Task: estimate the r²SCAN+SOC result for MoH (P63/mmc).
Answer: N(E) within ~0.4 eV of EF 0.451 states/eV per atom

Q: What does rVV10 give for Ge3Bi2S6 (R3m)?
A: The N(E) within ~0.4 eV of EF is 0.220 states/eV per atom, the shear modulus (VRH average) is 16.18 GPa, the E_VRH is 41.92 GPa, the single-crystal elastic constant C11 is 65.94 GPa, the single-crystal elastic constant C12 is 30.38 GPa and the single-crystal elastic constant C13 is 21.45 GPa.

Q: What does LDA (VWN) give for CuAuSc (P4/mmm)?
A: The N(E) within ~0.4 eV of EF is 0.370 states/eV per atom.

Task: estimate the DFT-HSE06 result for CrTi2N (P-3m1).
Answer: N(E) within ~0.4 eV of EF 0.455 states/eV per atom and maximum local spin moment 3.598 μB

Task: estimate the DFT-PBEsol result for AlB2-type MnB2 (shear strain of +1.12% between the [0001] and [11-20] directions).
Answer: N(E) within ~0.4 eV of EF 0.271 states/eV per atom, frequency of the highest optical mode at Γ in the computed cell 901.6 cm-1, strain energy Es 0.446 meV per atom and shear stress σs 1.720 GPa

Task: estimate the DFT-PBEsol result for NbYSe4 (C2/c) (biaxially strained by -1% in the (010) plane).
Answer: N(E) within ~0.4 eV of EF 0.189 states/eV per atom, strain energy Es 1.809 meV per atom and half-trace of the in-plane stress tensor (compression negative) -1.213 GPa

Q: What does r²SCAN+rVV10 give for Pt2SrBaGe6 (Amm2)?
A: The N(E) within ~0.4 eV of EF is 0.317 states/eV per atom.

Q: What does DFT (LDA) give for Cu5Be3S6Se2 (P3m1)?
A: The N(E) within ~0.4 eV of EF is 0.457 states/eV per atom.

Q: What does BEEF-vdW give for MnFe3B2 (Fmm2)?
A: The N(E) within ~0.4 eV of EF is 0.856 states/eV per atom, the spin polarisation near the Fermi level is -4.38 % and the maximum local spin moment is 1.985 μB.

Task: estimate the vdW-DF-cx result for Ni5Au (Cmmm).
Answer: N(E) within ~0.4 eV of EF 1.544 states/eV per atom, spin polarisation near the Fermi level -58.33 % and maximum local spin moment 0.558 μB

Task: estimate the DFT-r2SCAN result for TaW3Si2C6 (P3m1).
Answer: N(E) within ~0.4 eV of EF 0.446 states/eV per atom

Q: What does AM05 give for ZrMnFeP2 (F222)?
A: The N(E) within ~0.4 eV of EF is 0.680 states/eV per atom.